DFT results

crystal & space group & theory & result \\
\hline
Pd4Te3SeS4 & P1 & PBEsol & mass density 6.710 g/cm3; ⟨dNN⟩ 2.366 Å; cell parameter a 5.844 Å; lattice parameter b 5.939 Å; lattice constant c 7.242 Å; mean separation ⟨d⟩ between selenium and its 3 closest neighbors 2.425 Å \\
Zn2Ge2As3P & C2, #5 & PBE & mass density 4.869 g/cm3; ⟨dNN⟩ 2.415 Å; cell parameter a 12.55 Å; lattice parameter b 5.696 Å; lattice constant c 5.672 Å; conventional unit cell angle β 116.6 degrees \\